First-principles data

Q: What does r²SCAN give for Fe2Ni3Al (Cmmm, No. 65)?
A: The net magnetization is 1.15 Bohr magnetons per atom.

Task: estimate the r²SCAN+D4 result for Ge4Te5 (P-3m1, No. 164).
Answer: intermediate-to-maximum principal plasma frequency ratio 1, flat-surface solar absorptance 43 % and ⟨ε2^inter⟩ (λ = 800–2500 nm) 16.6

Q: What does Boltzmann equation in PET-MAD, on a structure that the potential relaxed and DFT didn't give for CuCoO2 (R-3m, No. 166) (temperature: 300)?
A: The relative coherence contribution to the lattice thermal conductivity at 300 K (BTE, machine-learned potential) is 0.14 %, the Γ_4ph/Γ_total of heat-carrying modes (300 K, BTE, ML potential) is 10.1 %, the phonon MFP at 50% of cumulative κL at 300 K from the Boltzmann transport equation with an MLIP is 138.9 nm, the a-axis lattice thermal conductivity at 300 K (BTE, machine-learned potential) is 100.94 W/(m·K), the bb component of the lattice thermal conductivity tensor at 300 K (BTE with MLIP force constants) is 100.94 W/(m·K) and the lattice thermal conductivity κL in the c direction at 300 K from the phonon BTE with a machine learning interatomic potential is 108.61 W/(m·K).

Q: What does r²SCAN+rVV10 give for La2TeI2 (R-3m, No. 166)?
A: The atomic volume is 38.6 Å³ per atom.

Task: estimate the r²SCAN+U result for MnSnGeO6 (P-31c, No. 163).
Answer: atomic volume 10.1 Å³ per atom

Q: What does r²SCAN+rVV10 give for CaBeI4 (Pnma, No. 62)?
A: The calculated band gap is 3.65 eV.

Q: What does r²SCAN+rVV10 give for the (101) surface of CsDySb2Te5 (Pnma, No. 62)?
A: The surface formation energy is 0.35 J/m^2.

Task: estimate the r²SCAN result for FeBe4 (I4/m, No. 87).
Answer: shear modulus of elasticity 122 GPa and E-modulus 286 GPa